Compound; Space group; Method; Average volume per atom [Å³ per atom]
Sc4NiPt3; Pmmm, #47; DFT (r2SCAN); 17
AgSnF5; C2/c, #15; DFT (r2SCAN); 16
C8H16CuF6N4O4; C2/c, #15; r2SCAN+rVV10; 9
SrScIn2; P4/mmm, #123; DFT (r2SCAN); 27
LiTlTiF6; P312, #149; DFT (r2SCAN); 16
RbSc5Se8; C2/m; r2SCAN+rVV10; 25
CaPtAl2; R3m, #160; DFT (r2SCAN); 21
KUSbO6; Ima2, #46; DFT (r2SCAN); 17